Crystal; Space group; Functional; Result
intermetallic LaScGa; P4/nmm; DFT-r2SCAN; "mean Bader basin volume V_Bader of La 28.9 Å^3; mean Bader basin volume V_Bader of Sc 14.1 Å^3; mean Bader basin volume V_Bader of Ga 37.3 Å^3"
C6H16Cl2CuN8O2S2; P21/c; r2SCAN+rVV10; mean Bader basin volume V_Bader of Cl 33.5 Å^3
Ni5Si2 (nickel silicide); Cccm; DFT-r2SCAN; "mean Bader basin volume V_Bader of Ni 11.0 Å^3; mean Bader basin volume V_Bader of Si 10.5 Å^3"
HfPd6Ge (hafnium palladium germanide); Cmmm; DFT-r2SCAN; "mean Bader basin volume V_Bader of Hf 12.2 Å^3; mean Bader basin volume V_Bader of Pd 16.1 Å^3; mean Bader basin volume V_Bader of Ge 13.9 Å^3"
Tl3LaSb2Se6; C2/m; r2SCAN+rVV10; "mean Bader basin volume V_Bader of Tl 30.8 Å^3; mean Bader basin volume V_Bader of La 22.3 Å^3; mean Bader basin volume V_Bader of Sb 22.6 Å^3; mean Bader basin volume V_Bader of Se 32.1 Å^3"
SrPt2Al3; C2/m; DFT-r2SCAN; "mean Bader basin volume V_Bader of Sr 17.6 Å^3; mean Bader basin volume V_Bader of Pt 35.2 Å^3; mean Bader basin volume V_Bader of Al 8.8 Å^3"
Ti3Nb2Pt; Cmmm; DFT-r2SCAN; "mean Bader basin volume V_Bader of Ti 11.1 Å^3; mean Bader basin volume V_Bader of Nb 20.6 Å^3; mean Bader basin volume V_Bader of Pt 24.3 Å^3"
intermetallic Ba2IrPdIn4; Amm2; DFT-r2SCAN; "mean Bader basin volume V_Bader of Ba 27.8 Å^3; mean Bader basin volume V_Bader of Ir 27.5 Å^3; mean Bader basin volume V_Bader of Pd 24.5 Å^3; mean Bader basin volume V_Bader of In 26.5 Å^3"
Sc3Ni2Ag3; P-62m; DFT-r2SCAN; "mean Bader basin volume V_Bader of Sc 11.1 Å^3; mean Bader basin volume V_Bader of Ni 18.8 Å^3; mean Bader basin volume V_Bader of Ag 22.6 Å^3"
Sr2ScAg3Sn4; P-4m2; DFT-r2SCAN; "mean Bader basin volume V_Bader of Sr 21.0 Å^3; mean Bader basin volume V_Bader of Sc 13.4 Å^3; mean Bader basin volume V_Bader of Ag 26.0 Å^3; mean Bader basin volume V_Bader of Sn 32.1 Å^3"
Sc6SiS5; C2/m; DFT-r2SCAN; "mean Bader basin volume V_Bader of Sc 10.9 Å^3; mean Bader basin volume V_Bader of Si 27.9 Å^3; mean Bader basin volume V_Bader of S 25.1 Å^3"
intermetallic MgPdAu4; C2/m; DFT-r2SCAN; "mean Bader basin volume V_Bader of Mg 5.5 Å^3; mean Bader basin volume V_Bader of Pd 16.9 Å^3; mean Bader basin volume V_Bader of Au 19.7 Å^3"
RaBeCl4; Pnna; r2SCAN+rVV10; "mean Bader basin volume V_Bader of Ra 30.6 Å^3; mean Bader basin volume V_Bader of Be 1.8 Å^3; mean Bader basin volume V_Bader of Cl 32.7 Å^3"
(NH4)2H2P2O6; Pccn; r2SCAN+rVV10; "mean Bader basin volume V_Bader of N 16.8 Å^3; mean Bader basin volume V_Bader of H 2.4 Å^3; mean Bader basin volume V_Bader of P 5.6 Å^3; mean Bader basin volume V_Bader of O 18.6 Å^3"
intermetallic MgCu; R-3m; DFT-r2SCAN; "mean Bader basin volume V_Bader of Mg 6.8 Å^3; mean Bader basin volume V_Bader of Cu 24.5 Å^3"
intermetallic Hf3Ru; Immm; DFT-r2SCAN; "mean Bader basin volume V_Bader of Hf 17.6 Å^3; mean Bader basin volume V_Bader of Ru 24.9 Å^3"
intermetallic Ti5Mn4Al; P4/mmm; DFT-r2SCAN; "mean Bader basin volume V_Bader of Ti 10.7 Å^3; mean Bader basin volume V_Bader of Mn 17.2 Å^3; mean Bader basin volume V_Bader of Al 18.6 Å^3"
C10H6Br2Cl2CuI2N2; C2/c; r2SCAN+rVV10; "mean Bader basin volume V_Bader of Cu 12.2 Å^3; mean Bader basin volume V_Bader of C 10.5 Å^3; mean Bader basin volume V_Bader of N 12.4 Å^3; mean Bader basin volume V_Bader of H 5.8 Å^3; mean Bader basin volume V_Bader of I 43.2 Å^3; mean Bader basin volume V_Bader of Br 35.0 Å^3"
CsKC4N6; C2/c; DFT-r2SCAN; "mean Bader basin volume V_Bader of Cs 37.8 Å^3; mean Bader basin volume V_Bader of K 21.1 Å^3; mean Bader basin volume V_Bader of C 7.7 Å^3; mean Bader basin volume V_Bader of N 21.1 Å^3"
intermetallic HfNi2Pd; P4/mmm; DFT-r2SCAN; "mean Bader basin volume V_Bader of Hf 12.1 Å^3; mean Bader basin volume V_Bader of Ni 13.0 Å^3; mean Bader basin volume V_Bader of Pd 16.8 Å^3"
intermetallic Rh2AuBe3; P4/mmm; DFT-r2SCAN; "mean Bader basin volume V_Bader of Rh 20.3 Å^3; mean Bader basin volume V_Bader of Au 20.5 Å^3; mean Bader basin volume V_Bader of Be 2.1 Å^3"
Ba2LaAuO6 (barium lanthanum gold oxide); Fm-3m; DFT-r2SCAN; "mean Bader basin volume V_Bader of Ba 24.0 Å^3; mean Bader basin volume V_Bader of La 16.8 Å^3; mean Bader basin volume V_Bader of Au 11.7 Å^3; mean Bader basin volume V_Bader of O 13.8 Å^3"
CuAuAl2Se4 (copper gold aluminum selenide); I-42m; DFT-r2SCAN; "mean Bader basin volume V_Bader of Cu 15.1 Å^3; mean Bader basin volume V_Bader of Au 26.3 Å^3; mean Bader basin volume V_Bader of Al 6.7 Å^3; mean Bader basin volume V_Bader of Se 32.0 Å^3"
Cs3OsO5 (cesium osmium oxide); Cmcm; DFT-r2SCAN; "mean Bader basin volume V_Bader of Cs 33.8 Å^3; mean Bader basin volume V_Bader of Os 11.3 Å^3; mean Bader basin volume V_Bader of O 16.3 Å^3"